{"compound": "rutile germanium(IV) oxide", "space_group": "P42/mnm, #136", "system": "vanadium substituting for germanium, charge -1, spin 1, about D2h symmetry, nucleus: Ge with 6 O at 1.85 to 1.93 Å, 3.42 Å from the atom with the most spin, mean of 4 alike", "method": "PBEsol on HSE06 geometries", "remark": "the isotropic part lacks core polarization", "isotropic ⁷³Ge hyperfine coupling a [MHz]": -7.70, "axial ⁷³Ge hyperfine coupling b (A∥ = a + 2b) [MHz]": -0.12}
{"compound": "alpha-germanium", "system": "molybdenum on a lattice site (Mo_Ge), at the measured lattice, charge 0, spin 1, about Td symmetry, nucleus: Ge with 4 Ge at 2.45 Å, 4.03 Å from the atom with the most spin, mean of 12 alike", "method": "PBEsol on HSE06 geometries", "remark": "the isotropic part lacks core polarization", "isotropic ⁷³Ge hyperfine coupling a [MHz]": -7.01, "axial ⁷³Ge hyperfine coupling b (A∥ = a + 2b) [MHz]": -0.39}
{"compound": "zinc-blende Si0.5Ge0.5", "system": "silver substituting for silicon (Ag_Si), an ordered alloy, charge -1, spin 1, about C3v symmetry, nucleus: Ge with 3 Si at 2.36 to 2.39 Å and 1 Ag at 2.50 Å, 2.5 Å from the atom with the most spin, mean of 3 alike", "method": "DD-PBE0 on HSE06 geometries", "remark": "the ground state is unsure; the isotropic part lacks core polarization", "isotropic ⁷³Ge hyperfine coupling a [MHz]": -27.5, "axial ⁷³Ge hyperfine coupling b (A∥ = a + 2b) [MHz]": -6.22}